First-principles data

At the DFT-r2SCAN level, V at the metal/ceramic-type coincidence boundary joining Cu(111) to the Si-terminated (111) face of 3C-SiC (one solute atom per 0.72 nm², with SiC strained -1.4% and -1.4% to fit a 13:9 surface-cell match at 13.9° rotation) (remark: not checked against measurements; an idealized interface, with no sites tried inside the SiC; the conductor would break within itself first; includes a transfer of charge that parted faces wouldn't have) shows a fracture-surface segregation energy of a solute from a substitutional site in bulk Cu to the SiC fracture surface, negative if bound of -0.70 eV.

At the DFT-r2SCAN level, fluorine segregated at the Cu(001)∥TiN(001) coincidence interface (one solute atom per 0.83 nm², with TiN strained 1.5% and 1.5% to fit a 13:9 surface-cell match at 33.7° rotation) (remark: not checked against measurements; an idealized interface, with no sites tried inside the TiN) shows a ΔE_seg (free surface) for a solute moving from a bulk Cu substitutional site onto the Cu fracture surface, negative if bound of -3.20 eV.

According to DFT-r2SCAN, V impurity at the Σ5 (310)[001] symmetric tilt grain boundary in face-centered cubic Cu (solute coverage of one atom per 0.81 nm²) (remark: not checked against measurements) has a surface segregation energy from a substitutional site in bulk Cu, solute left at its as-cleaved site (negative if bound) of 0.07 eV.